First-principles data

hybrid DFT (HSE06) gives S on N's site with added H near the interface of Al2O3 on GaN(0001) (in the GaN, 4.1 Å away from interface 1 with Al$_{2}$O$_{3}$, gallium face (0001)) (remark: one site in one model; one charge is only metastable; its depth differs with its charge; this method missed its lab check) a thermodynamic charge-state transition energy (+2/+1) from the valence band top of GaN of 4.06 eV.
HISS predicts that a Ga vacancy with added 3 H near the interface of Al2SiO5 on GaN(0001) (3.5 Å into the GaN from interface 1, the Ga face, (0001), of GaN against Al2SiO5) (remark: one site in one model; includes a wider rearrangement of the stack; an unsure charge correction; its depth differs with its charge; the same calculation in HSE06 missed its lab check) has a thermodynamic charge-state transition energy (+6/+5) from the valence band top of GaN of 0.92 eV and a thermodynamic charge-state transition energy (+5/0) from the valence band top of GaN of 1.33 eV.